1. Zr$_2$HfCN$_2$ (space group P3m1), neutral Hf monovacancy, 24-atom supercell, referenced to the pure elements: LAK (remark: doubtful: it includes the strain energy of another functional's geometry) formation enthalpy 4.43 eV
2. Al$_6$TaTi (space group P4/mmm), neutral Ta monovacancy, 32-atom supercell, referenced to the pure elements: r2SCAN formation enthalpy 1.93 eV
3. ordered CuIn$_{0.5}$Ga$_{0.5}$O$_2$ (space group P-3m1), neutral Ga monovacancy, 32-atom supercell, referenced to the pure elements: PBEsol formation enthalpy 6.46 eV
4. LaYNb2O8 (space group C2), neutral La-on-Nb antisite (site 2 of 2), 24-atom cell, from the pure elements: SevenNet-0 (machine-learned potential) formation enthalpy 3.06 eV
5. Pb$_3$Si$_2$C (space group I-4m2), neutral Pb antisite on the Si site, 30-atom supercell, referenced to the pure elements: MACE-MPA-0 (machine-learned potential) formation enthalpy 0.13 eV
6. ordered Mg$_{0.5}$Zn$_{0.5}$O (space group R3m), neutral Mg monovacancy, 28-atom supercell, referenced to the pure elements: MACE-MPA-0 (machine-learned potential) formation enthalpy 7.07 eV
7. germanium nitride (space group I-43d), neutral Ge self-interstitial, 28-atom supercell, N-rich conditions: MACE-MPA-0+D3(BJ) (machine-learned potential) formation enthalpy 7.37 eV
8. tungsten disilicide (space group Immm), neutral Si monovacancy, 27-atom supercell at -0.5% equibiaxial strain parallel to (100), Si-rich growth conditions: PBEsol formation enthalpy 2.88 eV
9. MgLa$_4$OS$_6$ (space group P6$_3$mc), neutral S monovacancy (3-fold site), 24-atom supercell, referenced to the pure elements: r2SCAN formation enthalpy 4.57 eV
10. C49 TiSi2 (space group Cmcm), neutral Si-on-Ti antisite, 30-atom cell, Si-rich: revTPSS (remark: doubtful: it includes the strain energy of another functional's geometry) formation enthalpy 2.19 eV
11. ordered Ga$_{0.6}$Al$_{0.4}$Sb (space group Cm), neutral Al antisite on the Ga site (site 3 of 3), 30-atom supercell, referenced to the pure elements: PBE formation enthalpy -0.01 eV
12. TiInAlMgN$_4$ (space group P3m1), neutral Mg monovacancy, 32-atom supercell, referenced to the pure elements: SCAN (remark: doubtful: it includes the strain energy of another functional's geometry) formation enthalpy 5.30 eV
13. β1-ZnNi (space group P4/mmm), neutral Zn antisite on the Ni site, 32-atom supercell, Zn-rich conditions: PET-OMat-S (machine-learned potential) formation enthalpy 0.07 eV
14. NbHfC$_2$ (space group Pmmn), neutral Hf monovacancy, 32-atom supercell, referenced to the pure elements: optB88-vdW (remark: doubtful: it includes the strain energy of another functional's geometry) formation enthalpy 6.73 eV
15. ordered In$_{0.75}$Ga$_{0.25}$Se$_{0.75}$S$_{0.25}$ (space group P3m1), neutral Se antisite on the S site, 32-atom supercell, referenced to the pure elements: LDA (remark: doubtful: it includes the strain energy of another functional's geometry) formation enthalpy 0.23 eV
16. AlIn$_5$P$_4$As$_2$ (space group P3m1), neutral Al antisite on the In site (site 4 of 5), 36-atom supercell, referenced to the pure elements: r2SCAN (remark: doubtful) formation enthalpy -0.67 eV